Simulation summary

With one-shot HSE06 on r²SCAN+rVV10 orbitals and geometries, we obtain for a free-standing (101) film of 5 cation layers cut from tetragonal (P42/nmc) ZrO2 (indexed on a 3.6 × 3.6 × 5.2 Å cell, at +3% biaxial strain, bare) (remark: not checked against measurements) an energy of the equally strained parent crystal relative to the unstrained bulk monoclinic (P21/c) phase of 136.6 meV per cation.